Computed values

AlH$_3$ (aluminum hydride) [R$\bar{3}$c, No. 167], (11$\bar{2}$0) face, 4.4 Å thick layer
functional: DFT-PBEsol
electron affinity χ: 3.43 eV

CuPt-ordered Ga$_2$PAs (11$\bar{2}$0) surface, 7.8 Å thick layer
functional: HSE06@PBE
electron affinity χ: 3.79 eV

Cs2PtC2 [P-3m1], (11-20) surface, 11.5 Å film
functional: PBE0@PBE
electron affinity χ: 0.71 eV

Ge$_4$H, sheet, Br substituted for the outermost H atoms
functional: DFT-r2SCAN
electron affinity χ: 5.48 eV